Q: What does r2SCAN give for a (101̄1) slab of Co₇Pt₆ (R3̄m) (12.1 Å thick)?
A: The density of states within about 0.2 eV of the Fermi level is 0.643 states/eV per atom, the spin polarisation near the Fermi level is -59.76 % and the largest spin moment on one atom is 2.219 μB.

Q: What does r2SCAN give for a (100) slab of Ca₂MgPt₂ (Immm) (6.4 Å thick)?
A: The density of states within about 0.2 eV of the Fermi level is 0.434 states/eV per atom.

Task: estimate the LDA result for a (112̄0) slab of AuBaGe (P6̄m2) (11.1 Å thick).
Answer: density of states within about 0.2 eV of the Fermi level 0.796 states/eV per atom

Task: estimate the LDA result for Ba₄CaZn (P4/mmm).
Answer: density of states within about 0.2 eV of the Fermi level 1.498 states/eV per atom